Computed values

Formula & Space group & Method & Shear modulus μ [GPa] & Elastic modulus [GPa] \\
\hline
Na1 Sb1 Te2 & R-3m & DFT-r2SCAN & 19 & 47 \\
B1 Ba1 F1 O3 Zn1 & P-6 & DFT-r2SCAN & 32 & 86 \\
Bi1 Cd1 Pt1 & F-43m & r²SCAN+rVV10 & 28 & 76 \\
ZrFe3Ge2 & P21/m & DFT-r2SCAN & 64 & 166 \\